Calculated properties

When Pd on Mg's site in MgO in Fm-3m (net spin 1 μB at charge +1 and 2 μB at charge 0) is calculated with DD-r2SCAN (remark: such values missed their lab check), the relaxation energy in charge state +1, from the equilibrium geometry of charge state 0 is 1.50 eV, the Huang–Rhys S of the final charge state +1 after a vertical transition at the geometry of charge state 0 is 21, the effective phonon energy ħΩ in charge state +1, along the +1/0 configuration coordinate is 68 meV, the relaxation energy in charge state 0, from the equilibrium geometry of charge state +1 is 1.70 eV, the Huang–Rhys S of the final charge state 0 after a vertical transition at the geometry of charge state +1 is 23 and the effective phonon energy ħΩ in charge state 0, along the +1/0 configuration coordinate is 69 meV.
When Zn-Hf co-doped wurtzite GaN with 8.33% Zn and 8.33% Hf on the cation sites ((0001) film at +2% biaxial strain, one quasi-random Ga40Zn4Hf4N48 cell) is calculated with r²SCAN (remark: not checked against measurements), the c-axis longitudinal speed of sound under open-circuit conditions is 7.03 km s⁻¹.
When Be-substituted Ge (Fd-3m, dopant site fraction 3.12%, dopant density 1.4×10²¹ cm⁻³) (periodic array of neutral dopants, at the undoped r2SCAN lattice, no spin-orbit coupling, conduction band edge taken at L) is calculated with LAK on r2SCAN geometries (remark: not checked against measurements), the Γ-valley offset from the conduction band edge in the undoped material is 0.032 eV, the dopant-induced change in the offset of the zone-center conduction valley from the band edge is 0.070 eV, the height of the valley at 0.81 of the Γ-to-X distance above the bottom of the conduction band in the pure host is 0.301 eV and the energy shift upon doping of the conduction valley at 0.81 of the Γ–X distance, measured from the band edge is -0.035 eV.
We ran r2SCAN with half a core hole on an O atom (neighbours Ga at 1.81 Å (which has 4 O), Ga at 1.92 Å (5 O), In at 2.15 Å (6 O)) in amorphous multicomponent oxide with In, Ga and Zn cations in a mole ratio of 1:4:1 (defect-free, quenched sample 6, 1 eV broadening, energy scale calibrated to ZnO's measured peak) (remark: not checked against measurements; a learned potential made the glass) and found that its O K-edge absorption cross section at the 1st of 4 peaks is 1.19 Mb, its σ_abs at O K-edge peak 2 of 4 is 0.98 Mb, its σ_peak (O K-edge XAS, peak 3 of 4) is 0.73 Mb and its cross section at the 4th of 4 maxima in the O K-edge XANES is 0.68 Mb.
When a Mg-on-C substitution (MgC) in zinc-blende SiC (charge +1, 1 unpaired electron, Mg relaxed off the site, like an interstitial beside a vacancy, no free-carrier scattering, 1e20 defects/cm³) is calculated with HSE06 (partly with r2SCAN force constants) + T-matrix and Boltzmann transport (remark: the same calculation in r2SCAN missed its lab check on dopants that give free carriers; leaves out scattering by the defect's spin or reorientation; rough, as its electronic state depends on the k-points), the average defect scattering rate of 2 THz phonons from mass contrast alone is 0.013 ns⁻¹, the average defect scattering rate of 3 THz phonons from mass contrast alone is 0.070 ns⁻¹, the average defect scattering rate of 4 THz phonons from mass contrast alone is 0.25 ns⁻¹, the average defect scattering rate of 6 THz phonons from mass contrast alone is 1.7 ns⁻¹, the average defect scattering rate of 8 THz phonons from mass contrast alone is 9.1 ns⁻¹ and the average defect scattering rate of 12 THz phonons from mass contrast alone is 7.7 ns⁻¹.
We ran LAK on r2SCAN geometries on a Ga atom (bonded to 4 O; 3.85 Å from the defect) at interstitial H (charge -1; as H on metal; nearest metals Ga at 1.7 Å, Ga at 1.9 Å, In at 3.3 Å, Ga at 3.4 Å and Ga at 3.4 Å) in amorphous In-Ga oxide (In:Ga = 1:2) (remark: such values missed their lab check; a learned potential made the glass; usually not the lowest form at this charge) and found that its nuclear quadrupole coupling constant C_Q of ⁷¹Ga is 22.9 MHz.
When interstitial Ag in alpha-Al2O3 in R-3c (net spin 1 μB at charge 0 and 0 μB at charge -1, in a metastable form at charge 0) is calculated with r²SCAN (remark: one charge is never the lowest (negative U); such energies were too low in their lab check), the vertical PL energy, conduction band electron captured by the defect at q = 0 is 0.06 eV, the vertical optical transition energy for electron ionization at q = -1 is 3.44 eV, the vertical emission energy for radiative hole capture at charge state -1 is 3.71 eV and the vertical hole photoionization energy of the defect in charge state 0 is 7.09 eV.
We ran HSE on an O vacancy holding one H in amorphous In-W oxide (In:W = 5:1) (mean over sites) (remark: a learned potential made the glass; not checked against measurements; only 6 of 12 sites gave a value) and found that its energy change per H on filling the vacancy from H2 gas (negative if energy is released), charge state +2 when empty and +1 when filled, EF = EC is -0.55 eV.
When Ru randomly substituted for Ni in AlNi in Pm-3m, cubic (11.8 per 100 lattice sites, or 24% of the Ni sites) is calculated with GGA-PBEsol, the atomic RMSD from ideal lattice sites is 0.04 Å and the largest principal strain against the perfect crystal at equal volume, in any cell, uncertain by up to 2 points is 0.4 %.
We ran HSE06 on r2SCAN geometries on a Ga atom (bonded to 5 O; 2.68 Å from the defect) at interstitial H (charge -1; as a hydroxyl; nearest metals Ga at 2.5 Å, Zn at 2.6 Å, Ga at 2.7 Å, Zn at 2.8 Å and Ga at 3.0 Å) in amorphous gallium zinc oxide with an atomic Ga:Zn ratio of 5:1 (remark: such values missed their lab check; a learned potential made the glass; metals trap two of the electrons) and found that its nuclear quadrupole coupling constant C_Q of ⁷¹Ga is -19.4 MHz.
We ran r2SCAN+rVV10 on Ta(110)-supported Mg6 cluster (unreacted with the surface) (remark: this method missed its lab check; a larger cell may hold a lower, longer shape) and found that its flat-lying to heaped or upright conversion energy is 1.03 eV.
We ran r2SCAN-D4/SMD//B3LYP-D4 with no outer waters on the aqueous-phase ligand substitution [CuI(H2O)3] + I⁻ → [CuI2(H2O)]⁻ + 2 H2O (remark: the same calculation in ωB97M-V/SMD missed its lab check; the method's mean absolute error on like measurements is 10.1 log units) and found that its common logarithm of the equilibrium binding constant at 25 °C is 8.4.
When a ferroelectric Pca2_1 HfO2(001) film sandwiched between Ti-terminated TiN(111) electrodes under short-circuit conditions (8 cation planes thick, rock-salt TiN strained to fit the film, abrupt single-domain model, polarization counted from cubic fluorite, with 1 O added for each outermost cation at its top interface, polarized away from the top interface) is calculated with HSE06 band edges on the r2SCAN+rVV10 line-up (remark: this method missed its lab check), the conduction-band offset from the electrode Fermi level (P away from the interface) is 1.97 eV, the electron barrier height for polarization directed toward the interface is 1.73 eV, the hole barrier height for polarization directed away from the interface is 4.16 eV and the p-type Schottky barrier with polarisation pointing towards the interface is 4.40 eV.
When the reaction Si-Si + NH3 → Si-NH2 + H-Si of one molecule with one Si-Si bond in amorphous SiOₓ with x = 1.75 (modelled as Si40O70) (at one 2.35 Å bond picked as typical, with the attacked Si bonded to 3 O and 1 Si, and the leaving Si to 3 O and 1 Si at angles of 102°, 103° and 132° to the bond) is calculated with rev-vdW-DF2 on r2SCAN+rVV10 geometries (remark: the same calculation in r2SCAN+rVV10 missed its lab check on reaction energies; the glass is a bond-switching model; other bonds change too), the energy of reaction from the separated gas molecule and glass, negative when energetically favored is 0.35 eV.
When the Mo interstitial (Mo_i) in rhombohedral TiBaO3 is calculated with r2SCAN with HSE06 band edges (remark: a lower state may be missing; less sure for a partly filled d or f shell; a charge may not be stable; the host's gap is unsure; the guest may have taken a host atom's site), the (+3/+2) charge transition level above the VBM is 2.70 eV and the (+3/+2) charge transition level below the CBM is 1.26 eV.
When a Ni-on-C substitution (NiC) in HfC in Fm-3m, cubic is calculated with r²SCAN, the Ni Bader charge is -1.23 e, the μ(Ni) is 0 μ_B, the trace of the relaxation volume tensor is 8.8 Å³ and the shortest Ni-Hf interatomic distance is 2.46 Å.
We ran HSE on oxygen vacancy near the HfSiO4/Si(001) interface (2.7 Å into the amorphous HfSiO4 from interface 1, the upper (001) face of Si against HfSiO4, total charge 0, reaction: the O vacancy + H2 → 2 H on its cations) (remark: one path at one site in one model; an end point may not be fully relaxed; more than one step, with one saddle converged; not checked against measurements) and found that its transition-state energy relative to the isolated neutral site and gas-phase H2 is 0.88 eV.
When hafnium-substituted rock-salt MgO with 2 Mg vacancies, 2 Hf for Mg per 16 formula units (lowest arrangement found, stress-free, space group C2/m) is calculated with r2SCAN+rVV10 (remark: not checked against measurements), the average bond length at the Mg sites is 2.091 Å, the minimum first-shell bond length R_min of Mg is 1.989 Å, the effective CN of Mg atoms is 5.8, the maximum Mg displacement from the ideal position is 0.15 Å, the average bond length at the Hf sites is 2.079 Å and the minimum first-shell bond length R_min of Hf is 1.983 Å.
When a vacancy of Si next to interstitial H in α-quartz SiO2 in P3221 (net spin 1 μB at charge 0 and 0 μB at charge -1, in a metastable form at charge -1) is calculated with HSE (remark: such barriers missed their lab check, and real ones can be far lower), the classical electron trapping barrier from configuration-coordinate potential energy curves, defect charge 0 before capture is 1.06 eV, the Marcus barrier for electron capture in charge state 0 is 0.27 eV, the classical barrier to hole trapping by the defect in charge state -1, from configuration-coordinate curves is 1.12 eV and the Marcus barrier for hole capture in charge state -1 is 0.41 eV.
When the ligand-exchange pathway from RuH(O)F3 + SiH4 to RuH2(O)F2 + SiH3F in the gas phase is calculated with r2SCAN-D4//ωB97X-D3(BJ) (remark: not checked against measurements; a species has a lower, rearranged form), the 298 K activation enthalpy for the singlet channel measured from the separated-reactant asymptote is 45.6 kJ/mol.
When a parallel bilayer of CdI2 in AbC CaB stacking (sites lettered from the bottom, anions in capitals) is calculated with optB86b-vdW (remark: not checked against measurements; sensitive to the choice of valence shells), the total energy referenced to the AbC AbC stacking order is 80.55 meV per unit cell and the spacing of the atomic planes bounding the van der Waals gap is 4.127 Å.
When a Zn atom (bonded to 5 O and 1 H; to 4 O without the defect; 2.13 Å from the defect) at an O vacancy with one H 4.0 Å away (charge -1; as H on metal; the missing O was bonded to 4 Zn; the metals nearest to the vacant site are In at 1.9 Å, Zn at 2.0 Å, Zn at 2.0 Å, Zn at 2.0 Å and In at 3.2 Å) in amorphous indium zinc oxide with an atomic In:Zn ratio of 1:5 is calculated with LAK on r2SCAN geometries (remark: such values missed their lab check; a learned potential made the glass; it may ionize in a larger cell; metals trap two of the electrons, and in HSE06 such forms are almost never as stable as charge +1), the electric quadrupole interaction constant C_Q(⁶⁷Zn) is -17.8 MHz.
When the band of the Si-H stretch of SiH bonded to three Si (one mode per cell) at the reacting site after the step Ge2H6(g) → Ge2H5* + H* (at two bonded surface atoms (bare Si and bare Si)) on otherwise hydrogen-covered silicon (110) face (1.3 nm² cell) is calculated with rev-vdW-DF2 (remark: not checked against measurements; the product may have lower forms), the infrared intensity per cell for polarization perpendicular to the surface is 7.6 km/mol.
When an ordered monolayer of the alkyne C8H6 (R-C≡CH → RCC* + ½ H2, R = phenyl) on bare Cu(100) surface (5.26 molecules per nm², 2 per cell) is calculated with rev-vdW-DF2 (remark: this kind of calculation missed its lab check; such tilts were far too large), the average chain tilt angle with respect to the surface normal is 15 deg.